crystal & case & theory & result \\
\hline
initial transition state for cleaving the Si-Si bond of SiH$_{2}$(SiH$_{3}$)-SiH$_{3}$ (cluster model of Si) with aqueous F⁻ & 2 further explicit waters, etchant at 1 mol/L, associative path; at this point: Si-F forms & ωB97M-V/SMD//B3LYP-D4 & Si-Si Wiberg bond order (bond to the leaving group) 0.98; intrinsic atomic orbital charge on the central Si 0.38 e; intrinsic atomic orbital charge on the leaving Si 0.37 e; Si-F Wiberg bond order (forming bond) 0.16 \\
the intermediate in the aqueous oxidation of the Si-Si bond of SiF2-Si on an edge of a ten-atom cage cut from silicon and capped with H, as on a (100) face (a cluster model of silicon) by peracetic acid with HF & 3 further explicit waters, etchant at 1 mol/L, its parts already together, multistep oxidation; at this point: adduct & ωB97M-V/SMD//B3LYP-D4 & Si-Si Wiberg bond order (bond to the leaving group) 0.87; intrinsic atomic orbital charge on the central Si 1.18 e; intrinsic atomic orbital charge on the leaving Si -0.03 e; Si-O Wiberg bond order (new bond) 0.52 \\